- tetragonal MnMg2S3 (#119): PBEsol (remark: doubtful) hole effective mass (harmonic mean over directions) 2.128 mₑ
- orthorhombic CdZnSiTe4 (#39): GLLB-SC hole effective mass (harmonic mean over directions) 0.337 mₑ
- orthorhombic Pb2AlNbO6 (#25): r2SCAN hole effective mass (harmonic mean over directions) 0.478 mₑ
- rhombohedral Ge3Si3N8 (#146), under biaxial strain of +1.6% in the (0001) plane: LDA hole effective mass (harmonic mean over directions) 1.334 mₑ, mean biaxial stress (tension positive) 8.218 GPa
- monoclinic KNaH2Te2 (#6), +3.6% axial strain along [010] at fixed cross-section: PBE+D3 hole effective mass (harmonic mean over directions) 0.671 mₑ
- monoclinic LiNbS3 (#12): PBE hole effective mass (harmonic mean over directions) 0.365 mₑ
- trigonal ScCu2GaO4 (#164): PBEsol (remark: doubtful) hole effective mass (harmonic mean over directions) 1.372 mₑ
- Sr2AlNbO6 (P4/mmm): PBE hole effective mass (harmonic mean over directions) 1.340 mₑ
- hexagonal Cs3AuSe (#194), fixed Cs3AuS cell: r2SCAN hole effective mass (harmonic mean over directions) 2.081 mₑ
- monoclinic CsRbI8 (#7): revPBE+D3(BJ) (remark: doubtful) hole effective mass (harmonic mean over directions) 2.391 mₑ
- orthorhombic NaLuTi2O6 (#38), at 2.5 gigapascals: PBE hole effective mass (harmonic mean over directions) 1.543 mₑ
- trigonal WMoS3Se (#156), +2% biaxial strain parallel to (0001), zero out-of-plane strain: GFN1-xTB (tight binding) hole effective mass (harmonic mean over directions) 0.622 mₑ, strain-induced change in total energy 8.867 meV atom⁻¹, mean biaxial stress (tension positive) 3.853 GPa
- monoclinic WMoO6 (#4): PBEsol (remark: doubtful) hole effective mass (harmonic mean over directions) 1.693 mₑ
- Ge3Si7 (Cm), -1.6% uniaxial strain along [010]: r2SCAN hole effective mass (harmonic mean over directions) 0.183 mₑ
- rhombohedral scandium aluminate (#161): LAK hole effective mass (harmonic mean over directions) 1.143 mₑ
- hexagonal WMoS4 (#187): GLLB-SC hole effective mass (harmonic mean over directions) 0.760 mₑ
- tetragonal RbLiMgF4 (#123), at 8 gigapascals: PBE hole effective mass (harmonic mean over directions) 2.342 mₑ
- triclinic Zr3Se2S4 (#2), under biaxial strain of +1% in the (001) plane: optB88-vdW hole effective mass (harmonic mean over directions) 0.702 mₑ
- monoclinic Y2TiSiO7 (#8): PBEsol (remark: doubtful) hole effective mass (harmonic mean over directions) 3.384 mₑ
- trigonal LaBiGa2O6 (#164): MS2 hole effective mass (harmonic mean over directions) 2.518 mₑ
- monoclinic WSSe (#8), uniaxially strained by -1.5% along [010]: GLLB-SC hole effective mass (harmonic mean over directions) 0.800 mₑ
- orthorhombic Ca2ZrGeO6 (#38): PBEsol hole effective mass (harmonic mean over directions) 1.673 mₑ
- WMoSe2Te2 (P-6m2): PBE hole effective mass (harmonic mean over directions) 0.770 mₑ
- orthorhombic alumina (#62): PBE hole effective mass (harmonic mean over directions) 1.239 mₑ
- gallium arsenide, at 3 gigapascals: LDA hole effective mass (harmonic mean over directions) 0.065 mₑ; vs measured: GaAs (F-43m) at ambient pressure: hole mass = 0.45 m_e (valence band mass)
- tetragonal CaAl2HfO6 (#123), fixed SrAl2HfO6 cell: r2SCAN (remark: doubtful) hole effective mass (harmonic mean over directions) 0.851 mₑ
- tetragonal Hf3ZrO8 (#115): LDA (remark: doubtful) hole effective mass (harmonic mean over directions) 1.154 mₑ
- rhombohedral MgZn2O3 (#146), under biaxial strain of +2.4% in the (0001) plane: PBEsol hole effective mass (harmonic mean over directions) 0.660 mₑ, strain-induced change in total energy 7.815 meV atom⁻¹, mean biaxial stress (tension positive) 4.345 GPa
- lithium niobite (LiNbO2), at 1.5 gigapascals: LDA hole effective mass (harmonic mean over directions) 0.605 mₑ
- tetragonal Rb2CaH4 (#139): rVV10 hole effective mass (harmonic mean over directions) 1.412 mₑ
- monoclinic Ge8S2Se5Te (#6), +2% axial strain along [100] at fixed cross-section: r2SCAN hole effective mass (harmonic mean over directions) 0.477 mₑ
- rhombohedral Li2TaNbO6 (#148), under biaxial strain of +4.5% in the (0001) plane: LDA (remark: doubtful) hole effective mass (harmonic mean over directions) 1.981 mₑ